Calculated properties

Compound  Space group  System  Functional  Local magnetic moment on Co [Bohr magnetons]
Cu  #225  Co solute atom at the (100) surface, surface: vicinal (9 -1 1) (no reconstruction), step-edge direction: [011], terrace width: 11.4 Å, coverage: 1 Co per 7.6 Å of step, Co site: terrace adatom  DFT-PBEsol  1.8